{"formula": "amorphous gallium-zinc oxide (1:1 Ga:Zn)", "case": "Zn atom (bonded to 3 O; to 4 O without the defect; 2.66 Å from the defect) at an O vacancy (charge +2; the missing O was bonded to 4 Zn; nearest metals Zn at 2.3 Å, Zn at 2.5 Å, Zn at 2.7 Å, Zn at 2.7 Å and Ga at 3.3 Å)", "xc": "r2SCAN", "remark": "not checked against measurements; a learned potential made the glass; without the cell's charged background, about 0.2 eV higher per unit of positive charge; with the core hole its sign may differ", "Zn 1s XPS binding energy shift (initial-state approximation) referenced to the mean of all Zn sites in the defect-free film [eV]": 0.83, "initial-state Zn 1s core-level shift (CLS) from the same atom's binding energy in the pristine structure [eV]": 0.75}
{"formula": "gaseous TiCl3(Me-amd)⁺", "case": "doublet, cation of: trichloro(N,N'-dimethylacetamidinato)titanium", "xc": "ωB97X-D3(BJ)", "shortest center-to-ligand Ti-Cl distance [angstrom]": 2.143, "largest Ti–Cl separation between centre and ligand [angstrom]": 2.164, "shortest center-to-ligand Ti-N distance [angstrom]": 2.151, "largest Ti–N separation between centre and ligand [angstrom]": 2.180, "smallest angle between two Ti–Cl bonds at the same Ti atom [deg]": 106, "θ_max(Cl–Ti–Cl) [deg]": 113}
{"formula": "amorphous phase of In-Ga-Zn-O with 1:1:4 cation stoichiometry", "case": "O atom (neighbours Zn at 1.97 Å (which has 4 O), Zn at 2.00 Å (4 O), Zn at 2.05 Å (4 O), Zn at 2.16 Å (3 O); 2.59 Å from the defect) at an O vacancy with one H 2.1 Å away (charge -1; as H on metal; the missing O was bonded to 1 Ga and 2 Zn; the metals nearest to the vacant site are Ga at 1.5 Å, Zn at 1.6 Å, Zn at 1.9 Å, Ga at 3.3 Å and Zn at 3.4 Å)", "xc": "LAK on r²SCAN geometries", "remark": "such values missed their lab check; a learned potential made the glass; it may ionize in a larger cell; metals trap two of the electrons, and in HSE06 such forms are almost never as stable as charge +1", "¹⁷O C_Q [MHz]": 3.10, "electric field gradient asymmetry parameter": 0.85}
{"formula": "Al adatom on free-standing monolayer SnS (puckered)", "xc": "HSE06", "remark": "such sites, shapes and spins missed their lab check", "total spin moment, charge state +2 [Bohr magnetons]": 1, "shortest Al–S interatomic distance at charge +2 [angstrom]": 2.29, "height of aluminum above the surface atomic plane of the 2D layer (charge state +2) [angstrom]": 0.84, "q_Bader(Al), charge state +2 [e]": 1.53, "total spin moment, charge state +1 [Bohr magnetons]": 0.0, "shortest Al–S interatomic distance at charge +1 [angstrom]": 2.59}
{"formula": "argutite (germanium(IV) oxide)", "case": "technetium at the germanium position, Q = +1, S = 1, pseudo-C2h symmetry", "xc": "PBEsol on HSE06 geometries", "remark": "the ground state is unsure", "total spin population on the Ge atoms [electrons]": 0.08, "total spin population on the O atoms [electrons]": 0.50, "total spin population on the Tc atoms [electrons]": 1.43}
{"formula": "OH-functionalized amorphous InGaZnO4 (6.9 groups/nm²)", "case": "reaction O-H* + In(NMe2)3 → O-In(NMe2)2* + HNMe2 (first ligand exchange), in-plane supercell area of 1.16 nm²", "xc": "r²SCAN+rVV10", "remark": "one patch of a glass that a learned potential made", "highest occupied orbital energy E_HOMO of the unreacted slab (vacuum level at zero) [eV]": -5.87, "energy of the slab's lowest unoccupied state relative to the vacuum level before reaction [eV]": -4.00, "change in outward dipole moment per cell from the initial surface to the transition state [e Å]": 0.34}
{"formula": "HfN", "sg": "Fm-3m", "case": "Fe migration by the vacancy mechanism, on Hf's site, paired with a vacancy of Hf", "xc": "optB86b-vdW on r²SCAN geometries", "remark": "the same calculation in r2SCAN missed its lab check", "Q at fixed vacancy concentration [eV]": 3.07}
{"formula": "A-type lanthanum sesquioxide", "case": "iron at the lanthanum position, net magnetization 5 μB (q = 0), 4 μB (q = -1)", "xc": "HSE06", "remark": "the carrier changes its orbital on the way; one vibration describes it poorly; such barriers missed their lab check, and real ones can be far lower", "non-radiative electron-capture barrier by Marcus theory, starting from charge state 0 [eV]": 0.05}
{"formula": "gaseous Hf(SMe)4", "case": "name: tetrakis(methanethiolato)hafnium", "xc": "G0W0@ωB97X-D3(BJ)//ωB97X-D3(BJ)", "remark": "not checked against measurements", "IE of occupied level 7, numbered from the top with degenerate levels merged [eV]": 15.5, "IE of occupied level 8, numbered from the top with degenerate levels merged [eV]": 19.9, "IE of occupied level 9, numbered from the top with degenerate levels merged [eV]": 24.1}
{"formula": "c-boron nitride", "case": "cobalt at the boron position, charge 0, spin 1, about Cs symmetry, nucleus: N with 3 B at 1.51 to 1.55 Å and 1 Co at 1.78 Å, 1.78 Å from the atom with the most spin, mean of 2 alike", "xc": "r²SCAN on HSE06 geometries", "quadrupolar coupling constant CQ for nitrogen-14 [MHz]": -0.87, "Voronoi spin population of the atom [electrons]": 0.078}
{"formula": "monoclinic hafnium(IV) oxide", "case": "yttrium at the hafnium position next to a hydrogen interstitial, net spin moment: 1 μB for charge -1, 0 μB for charge -2, metastable defect configuration for charge -2", "xc": "r2SCAN", "remark": "one charge is never the lowest (negative U); the pair isn't bound at some charges; one charge would lose its carrier to a band; the host also self-traps holes; such energies were too low in their lab check", "vertical emission energy for recombination of a valence band hole with the defect in charge state -2 [eV]": 4.30}
{"formula": "Ga2O3 with an amorphous structure", "case": "O atom (bonded to 4 Ga at 1.83 to 2.03 Å), no defects, quench #6", "xc": "HSE06 on r²SCAN geometries", "remark": "such values missed their lab check; a learned potential made the glass", "¹⁷O C_Q [MHz]": -2.09}
{"formula": "the aqueous cleavage of the Si-N bond of Si(NH2)3-NH2 (a cluster model of silicon nitride) by OH⁻", "case": "6 further explicit waters, etchant at 1 mol/L, associative path", "xc": "ωB97M-V/SMD//B3LYP-D4", "remark": "this method missed its lab check; ωB97M-V's Si-N barriers are far below those from measured etch rates", "overall free-energy barrier ΔG‡ (25 °C, largest climb from the reactants or any earlier minimum) [kJ/mol]": 54.3, "log10 of the reaction rate per bond in 1/s from the Eyring equation at 25 °C with 1 M etchant": 3.3, "base-10 logarithm of the second-order rate constant per bond in L/(mol·s) from the Eyring equation at 25 °C and infinite dilution": 3.3}
{"formula": "wurtzite gallium mononitride", "sg": "P63mc", "case": "boron interstitial, q = +1, defect density 1×10²⁰ cm⁻³, without phonon-carrier scattering", "xc": "r²SCAN + T-matrix and Boltzmann transport", "remark": "this method missed its lab check on dopants that give free carriers; the defect's scattering is probably a little low", "average phonon-defect scattering rate at 1 THz [ns⁻¹]": 0.10, "average phonon-defect scattering rate at 1.5 THz [ns⁻¹]": 0.58, "average phonon-defect scattering rate at 2 THz [ns⁻¹]": 2.3, "average phonon-defect scattering rate at 3 THz [ns⁻¹]": 29, "average phonon-defect scattering rate at 4 THz [ns⁻¹]": 120, "average phonon-defect scattering rate at 6 THz [ns⁻¹]": 51}
{"formula": "the reaction SiHCl3* → SiCl3* + H* on Si-terminated MnP-type RhSi(011) (axes b < a < c) precovered with 3.8 CH2CHCH2 per nm²", "case": "1.58 nm² cell", "xc": "optB88-vdW//rev-vdW-DF2", "remark": "the same calculation in rev-vdW-DF2 missed its lab check on clean surfaces' barriers; the layer has a lower arrangement that the search missed; the layer rearranges into a higher form than its reference, and a lower one may exist; further bonds break past the saddle", "Ea from the adsorbed reactant [eV]": 0.37}
{"formula": "m-phase ZrO2 (P21/c) containing zinc at 6.25% and molybdenum at 6.25% of all cations", "case": "stress-free, Zr28Zn2Mo2O64 SQS supercell, one configuration", "xc": "r²SCAN+rVV10", "εr^S (static, mean)": 21.9, "minimum principal value of the static relative permittivity tensor at fixed strain": 17.7, "middle eigenvalue of the static dielectric tensor at fixed strain": 23.5, "largest principal static dielectric constant at fixed strain": 24.7}